Calculated properties

indium at the Σ9 (114)[1-10] symmetric tilt grain boundary in fcc copper, 1.08 nm² per solute atom by DFT (r2SCAN) (remark: only its sign was checked against measurements) -> solute-induced change in the work of separation per solute atom in the Rice-Wang model, solute staying where cleavage leaves it (negative = embrittling) -0.54 eV, solute-induced change in work of separation, without solute migration to a more stable surface site -0.08 J/m^2
Zr<sub>2</sub>Al<sub>2</sub>O<sub>7</sub> (amorphous), one Ne atom, at one cell's bottleneck, in a ring of 2 Al, 3 Zr and 5 O atoms, centred 1.5 Å from the nearest atom of the undisturbed glass, closest contact Ne to O 2.22 Å, at the transition state by r2SCAN+rVV10 (remark: a learned potential made the glass; bonds of the glass change) -> atoms-in-molecules (AIM) charge on neon -0.08 e, greatest distance moved by any atom of the glass 1.04 Å, strain energy E<sub>strain</sub> of the host glass 1.94 eV, ΔE<sub>strain</sub> remaining in the host after gas removal 0.06 eV